| Compound | Theory | Remark | Result |
|---|---|---|---|
| homoepitaxial Ag adatom on Ag(111) under 3% biaxial compressive strain | transition-state theory on PBEsol with r2SCAN+rVV10's prefactor | not checked against measurements; only a scale, as the barrier is under 3 kT | rate per path of hopping in the easiest direction (25 °C) 1.9e+11 s⁻¹; rate per path of hopping in the easiest direction (100 °C) 2.8e+11 s⁻¹; rate per path of hopping in the easiest direction (250 °C) 4.3e+11 s⁻¹; rate per path of hopping in the easiest direction (400 °C) 5.5e+11 s⁻¹ |
| isolated Co adatom on Ni(111) | transition-state theory on r2SCAN+rVV10 with RPBE's prefactor | this method missed its lab check on barriers; only a scale, as the barrier is under 3 kT | rate per path of hopping in the easiest direction (25 °C) 1.6e+11 s⁻¹; rate per path of hopping in the easiest direction (100 °C) 2.7e+11 s⁻¹; rate per path of hopping in the easiest direction (250 °C) 5.1e+11 s⁻¹; rate per path of hopping in the easiest direction (400 °C) 7.2e+11 s⁻¹ |
| single Cu adatom on Cu(100) under 3% biaxial tensile strain | transition-state theory on RPBE with r2SCAN+rVV10's prefactor | not checked against measurements | rate per path of hopping in the easiest direction (25 °C) 1400 s⁻¹; rate per path of hopping in the easiest direction (100 °C) 110000 s⁻¹; rate per path of hopping in the easiest direction (250 °C) 1.6e+07 s⁻¹; rate per path of hopping in the easiest direction (400 °C) 2.5e+08 s⁻¹ |
| Cl_1 on monolayer WSe2 | transition-state theory on PBEsol | the same calculation in r2SCAN+rVV10 missed its lab check on barriers; the prefactor is assumed, and may be tenfold off; only a scale, as the barrier is under 3 kT | rate per path of hopping in the easiest direction (25 °C) 8.9e+11 s⁻¹; rate per path of hopping in the easiest direction (100 °C) 1.6e+12 s⁻¹; rate per path of hopping in the easiest direction (250 °C) 3.6e+12 s⁻¹; rate per path of hopping in the easiest direction (400 °C) 5.9e+12 s⁻¹ |
| Cu monomer on Co(0001) with a quarter of the first-layer atoms replaced by Mn | transition-state theory on RPBE | not checked against measurements; the added element's arrangement is assumed | rate per path of hopping in the easiest direction (25 °C) 3.8e+06 s⁻¹; rate per path of hopping in the easiest direction (100 °C) 5.3e+07 s⁻¹; rate per path of hopping in the easiest direction (250 °C) 1.1e+09 s⁻¹; rate per path of hopping in the easiest direction (400 °C) 5.6e+09 s⁻¹ |
| a single Rh adatom on one layer of pseudomorphic Rh on Ru(0001) | transition-state theory on r2SCAN+rVV10 | not checked against measurements; the added element's arrangement is assumed; only a scale, as the barrier is under 3 kT | rate per path of hopping in the easiest direction (400 °C) 1.7e+11 s⁻¹ |
| single Mo adatom on monolayer MoS2 under 3% of biaxial tension | transition-state theory on rev-vdW-DF2 with r2SCAN+rVV10's prefactor | the same calculation in r2SCAN+rVV10 missed its lab check on barriers; assumes that the spin changes freely along the path | rate per path of hopping in the easiest direction (25 °C) 6.9e-21 s⁻¹; rate per path of hopping in the easiest direction (100 °C) 4.5e-14 s⁻¹; rate per path of hopping in the easiest direction (250 °C) 2.6e-06 s⁻¹; rate per path of hopping in the easiest direction (400 °C) 0.054 s⁻¹ |
| single Cu adatom on one pseudomorphic layer of Pt grown on Ir(111) | transition-state theory on RPBE with r2SCAN+rVV10's prefactor | not checked against measurements; the added element's arrangement is assumed | rate per path of hopping in the easiest direction (25 °C) 1e+10 s⁻¹; rate per path of hopping in the easiest direction (100 °C) 3e+10 s⁻¹; rate per path of hopping in the easiest direction (250 °C) 1.1e+11 s⁻¹ |
| single Co atom adsorbed on clean TiN(100) | transition-state theory on r2SCAN+rVV10 | this method missed its lab check on barriers; functionals disagree on its spin | rate per path of hopping in the easiest direction (25 °C) 2.1e+08 s⁻¹; rate per path of hopping in the easiest direction (100 °C) 1.3e+09 s⁻¹; rate per path of hopping in the easiest direction (250 °C) 1e+10 s⁻¹; rate per path of hopping in the easiest direction (400 °C) 3.2e+10 s⁻¹ |
| a single Ti adatom on one layer of pseudomorphic Ti on Ta(110) | transition-state theory on PBEsol | not checked against measurements; functionals disagree on its spin; the added element's arrangement is assumed; only a scale, as the barrier is under 3 kT | rate per path of hopping in the easiest direction (250 °C) 1.6e+11 s⁻¹; rate per path of hopping in the easiest direction (400 °C) 2.9e+11 s⁻¹ |
| single Ag adatom on a pseudomorphic Ag monolayer on Pt(111) | transition-state theory on RPBE with PBEsol's prefactor | not checked against measurements; the added element's arrangement is assumed; only a scale, as the barrier is under 3 kT | rate per path of hopping in the easiest direction (25 °C) 2.8e+11 s⁻¹; rate per path of hopping in the easiest direction (100 °C) 3.8e+11 s⁻¹; rate per path of hopping in the easiest direction (250 °C) 5.4e+11 s⁻¹; rate per path of hopping in the easiest direction (400 °C) 6.6e+11 s⁻¹ |
| a single Mo adatom on Fe(110) | transition-state theory on RPBE | the same calculation in r2SCAN+rVV10 missed its lab check on barriers; functionals disagree on its spin | rate per path of hopping in the easiest direction (25 °C) 3.6e+08 s⁻¹; rate per path of hopping in the easiest direction (100 °C) 1.8e+09 s⁻¹; rate per path of hopping in the easiest direction (250 °C) 1.1e+10 s⁻¹; rate per path of hopping in the easiest direction (400 °C) 2.8e+10 s⁻¹ |